Calculated properties

bare Cu(111), reaction Co(CO)3(NO) → Co(CO)2(NO)* + CO* at a full inhibitor layer of aniline (bound by aniline → C6H6N* + ½ H2; 5.4 per nm²), 1.48 nm² cell / r2SCAN+rVV10 (remark: a surface atom is drawn up, over an unknown barrier; an unconfirmed saddle) / TS bond length of the reacting Co–C pair 2.95 Å / TS bond length of the reacting C–Cu pair 1.83 Å